Q: What does r2SCAN+rVV10 with HSE06 band edges give for InSe(0001) (P6_3/mmc) covered by Ba3SnO(111) (remark: this method failed a lab check: a barrier's change between two metals on one substrate)?
A: The n-type SBH is 0.18 eV and the p-type SBH is 0.94 eV.

Q: What does r2SCAN with HSE06 band edges give for a film of Zn on InGaAs2(001) (remark: this method failed a lab check: a barrier's change between two contacts on one III–V crystal; this method failed a lab check: a barrier's change between two nitrides or other such compounds on Si or Ge)?
A: The n-type SBH is 0.01 eV and the p-type SBH is 0.51 eV.

Task: estimate the r2SCAN+rVV10 with HSE06 band edges result for AgInO2(01-12) covered by TmMg(100) (remark: this method failed a lab check: a barrier's change between two metals on one substrate; 4f levels left out).
Answer: n-type SBH -0.48 eV and p-type SBH 2.10 eV

Task: estimate the r2SCAN+rVV10 with HSE06 band edges result for Au(001) on Si3N4(0001) (β-silicon nitride structure).
Answer: n-type SBH 4.12 eV

Q: What does r2SCAN+rVV10 with HSE06 band edges give for BaCu2S2(001) covered by Hf5Ge3(10-11) (remark: this method failed a lab check: a barrier's change between two metals on one substrate)?
A: The n-type SBH is 1.49 eV and the p-type SBH is 0.54 eV.

Q: What does r2SCAN with HSE06 band edges give for YAs on c-BN(110) (remark: this method failed its lab check)?
A: The n-type SBH is 2.37 eV and the p-type SBH is 3.41 eV.

Q: What does r2SCAN give for Ga_Si substitutional impurity at the TiSi(001)∥Si(111) interface (1.95×10¹⁴ atoms/cm²) (remark: an idealized interface; this method failed its lab check)?
A: The electron injection barrier at the contact is 0.61 eV and the valence-band Schottky barrier is 0.16 eV.

Q: What does r2SCAN with HSE06 band edges give for a film of YAs on GaN(000-1) (remark: this method failed its lab check)?
A: The n-type SBH is 0.92 eV and the p-type SBH is 2.24 eV.

Q: What does r2SCAN+rVV10 with HSE06 band edges give for RbNdS2(10-14) covered by V3B2(110) (remark: this method failed a lab check: a barrier's change between two metals on one substrate; 4f levels left out)?
A: The n-type SBH is 0.19 eV and the p-type SBH is 2.89 eV.

Task: estimate the r2SCAN+rVV10 with HSE06 band edges result for RhF3(01-12) covered by LiTl(110) (remark: this method failed a lab check: a barrier's change between two metals on one substrate).
Answer: n-type SBH 1.37 eV and p-type SBH 1.83 eV

Q: What does r2SCAN with HSE06 band edges give for a film of ZrSi on Si(001), with In segregated at the interface (remark: this method failed its lab check)?
A: The n-type SBH is 0.52 eV and the p-type SBH is 0.60 eV.

Task: estimate the r2SCAN with HSE06 band edges result for a film of La5Si3 on Si(111) (remark: this method failed its lab check).
Answer: n-type SBH 0.41 eV and p-type SBH 0.71 eV